Simulation summary

At the PBEsol level, YPtAg (Cmcm) shows a longitudinal acoustic velocity (polycrystalline average) of 3.932 km/s, a transverse acoustic velocity v_T in polycrystalline form of 1.878 km/s and a Debye temperature from elastic constants of 232.5 K. At the PET-OMAD-S (machine-learned potential) level, Mo6PtIr (Pm-3) shows a longitudinal acoustic velocity (polycrystalline average) of 5.520 km/s, a transverse acoustic velocity v_T in polycrystalline form of 2.702 km/s and a Debye temperature from elastic constants of 365.2 K.